DFT results

Formula	Symmetry	Case	Method	Remark	Result
adsorbate-free InP(110)	-	band of the antisymmetric C-H stretch of CH3 bonded to Si (6 modes per cell) at the reacting site after the step SiMe3(NMe2) → SiMe3* + NMe2*, slab model with a cell area of 1.5 nm²	rev-vdW-DF2	the product may have lower forms	intensity-weighted centroid of the harmonic frequencies 2998 cm^-1
amorphous SiO2 capacitor with W(110) electrodes and 1.8 excess O atoms per nm²	-	Si atom (bonded to 3 O at 1.65 to 1.70 Å and 2 W at 2.61 to 3.08 Å; 1.1 Å from the defect's centre; 2.4 Å into the amorphous SiO2 from the electrode's outer plane) at an O vacancy (1.7 Å into the amorphous SiO2 from the electrode's outer plane) in a stack	PBEsol ΔSCF on r2SCAN geometries	atoms' shifts narrowly missed their lab check; one small model of the interface; the stack has a lower, rebuilt form; the oxide's binding energies are probably too high	Si 2p core-electron binding energy (CEBE) from the Fermi level, with one-line calibration to experiment 101.80 eV
a-SiO2 of ordinary density, built by bond switching, containing one interstitial La atom	-	+3 charge state, Fermi level at the middle of the gap, averaged over supercells using the most stable site in each	DD-PBE0 on r2SCAN geometries	not checked against measurements; the glass is a bond-switching model	insertion energy relative to an isolated La atom -5.44 eV
a-ZrO2 on a-Al2O3	-	O atom (bonded to 3 Zr at 1.99 to 2.64 Å; 1.6 Å from the defect's centre; 3.4 Å into the amorphous ZrO2 from the interface) at an O vacancy (charge +2; 4.2 Å into the amorphous ZrO2 from the interface) in a stack	HSE06 ΔSCF	atoms' shifts narrowly missed their lab check; one small model of the interface; includes a wider rearrangement of the stack; atoms move off their sites	O 1s binding energy shift relative to the average inside the defect-free amorphous ZrO2 -0.05 eV
gas-phase dissociative ionization e⁻ + NbF4(OtBu) → NbF3(OtBu) + F⁺ + 2 e⁻	-	-	B2GP-PLYP-D3(BJ)//ωB97X-D3(BJ)	not checked against measurements	0 K thermochemical threshold energy 22.83 eV
TiN(111), with a full layer of O in the places of the next N, and H on one O in three	-	C atom (in C12H35HfN4; bonded to 3 H and N; one of 4 alike) of reacted Hf(NEtMe)4 (turned into C12H35HfN4 (with H3 from the slab, on O)), coverage 0.62 per nm²	r2SCAN ΔSCF on r2SCAN+rVV10 geometries	not checked against measurements; an idealized termination; other products may be lower; the hole is probably overscreened in this small cell	core-level C 1s binding-energy shift (relative to C bonded to 3 H and N in gaseous Hf(NEtMe)4, a mean over 4 such atoms, after adding the adsorbate-free surface's work function) -0.26 eV; final-state (screening) part of the C 1s shift (relative to C bonded to 3 H and N in gaseous Hf(NEtMe)4, a mean over 4 such atoms, after adding the adsorbate-free surface's work function) -1.51 eV
RuSi	Pm-3m	under a constant hydrostatic pressure of 8 GPa, in tension along [100], other stresses relaxed, stress and strain counted from the hydrostatic state	RPBE	-	true stress at 1% tensile strain 4.48 GPa; true stress at 2.5% tensile strain 10.7 GPa; true stress at 5% tensile strain 19.9 GPa; true stress at 7.5% tensile strain 25.9 GPa; true stress at 8.8% tensile strain 27.4 GPa
Sb atom inserted into amorphous AlN	-	defect charge +1, ensemble average over cells	r2SCAN+rVV10 on r2SCAN geometries	not checked against measurements; a learned potential made the glass; a lower path may be missing	barrier for 10 Å migration out of its deepest site 5.59 eV
F-43m AlAs containing 6.8×10²⁰ cm⁻³ of Ge_As defects (3.12% of As sites)	-	regularly spaced neutral dopants, constrained to the pristine r2SCAN cell, no SO coupling	TASK on r2SCAN geometries	not checked against measurements	VBM position above EF 0.109 eV; conduction band minimum relative to the Fermi level 2.387 eV
zinc at the symmetric [-111] tilt boundary Σ13 (431) of bcc molybdenum	-	GB solute coverage = 0.99 atoms nm⁻²	r²SCAN	this method missed its lab check	ΔE_seg of the lowest-energy segregation site vs. the most stable bulk Mo site (negative = favourable) -0.43 eV
rhombohedral perovskite LaAlO3	-	antimony replacing aluminum, lowest-energy configuration for each charge state	r²SCAN	not checked against measurements	(2+/0) level relative to the valence band maximum 3.65 eV
SiO2 film on the GaN(1-100) substrate	-	N atom (bonded to 4 Ga at 1.92 to 1.99 Å; 3.3 Å from the defect's centre; 3.5 Å into the GaN from the interface) at an N vacancy (charge -1; 4.4 Å into the GaN from the interface) in a stack	HSE	one small model of the interface	ground-state IAO charge of N -0.86 e
amorphous Al2O3 on amorphous In3GaZn2O8	-	O atom (bonded to 1 W at 1.78 Å and 1 Zn at 2.15 Å with an angle of 102°; bonded to the added W; 6.3 Å into the amorphous In3GaZn2O8 from the other interface) at W on In's site with added H (charge +3; spin moment 1 μB; 7.0 Å into the amorphous In3GaZn2O8 from the interface) in a stack	r2SCAN ΔSCF on HSE06 geometries	atoms' shifts narrowly missed their lab check; one small model of the interface; the mean of any spin-split line; includes a wider rearrangement of the stack	O 1s binding energy shift with respect to the same atom without the defect 1.73 eV
tetragonal ordered Ga0.5Al0.5Sb	P-4m2, tetragonal	arsenic replacing aluminum, alloy with an ordered atomic arrangement	r2SCAN+rVV10 with HSE06 band edges	a charge may not be stable	upper limit of the stable charge-state range 2 e
GaN	-	nitrogen-manganese pair (N_i–Mn_Ga), charge +1, spin 2, about Cs symmetry, nucleus: Ga with 4 N at 1.89 to 1.91 Å, 3.54 Å from the atom with the most spin	HSE	a state with opposed spins is lower; not HSE06's ground state; the isotropic part lacks core polarization	Fermi contact term for ⁶⁹Ga -14.4 MHz; ⁶⁹Ga anisotropic hyperfine parameter b (A∥ = a + 2b) -1.42 MHz
cubic W	Im-3m, cubic	randomly distributed substitutional F on W sites, 12.0 for every 100 atomic sites of the perfect crystal	GGA-PBEsol	the lattice partly rebuilt itself on relaxing	minimum interatomic distance r_min for F-F pairs 2.15 angstrom; minimum F–W nearest-neighbor distance 2.01 angstrom; minimum interatomic distance r_min for W-W pairs 2.48 angstrom